{"compound": "uncovered (0001) face of ruthenium", "system": "Ru atom (in C8H10ORu; bonded to 7 C, and to 3 Ru of the surface) of reacted RuCpEt(CO)2 (split into C8H10ORu (on Ru) and CO (on Ru)), θ = 0.99 nm⁻²", "method": "r2SCAN ΔSCF on r2SCAN+rVV10 geometries", "remark": "its lab check passed, but had no case like this; other products may be lower; less sure for a transition metal in a compound", "Ru 3d5/2 binding energy (referenced to the Fermi level, calibrated to one measured line) [eV]": 280.34, "E_B(Ru 3d5/2) − E_B(substrate Ru 3d5/2) [eV]": 0.35, "Ru 3d5/2 initial-state shift vs. the substrate line [eV]": 0.07, "relaxation contribution to the Ru 3d5/2 chemical shift with respect to the substrate peak [eV]": 0.28}
{"compound": "bare RuAl(110)", "system": "surface Ru atom (bonded to 6 Al and 4 Ru, and to N of the adsorbate; 0.2 Å above the adsorbate-free surface's top heavy atom) beside reacted SiH(NMe2)3 (split into C6H18N3Si (on Ru) and H (on Ru)), coverage 1.00 per nm²", "method": "PBEsol ΔSCF on r2SCAN+rVV10 geometries", "remark": "its lab check passed, but had no case like this; its calibration, in a metal, may not carry over; other products may be lower", "Ru 3d5/2 binding energy (referenced to the Fermi level, calibrated to one measured line) [eV]": 278.91}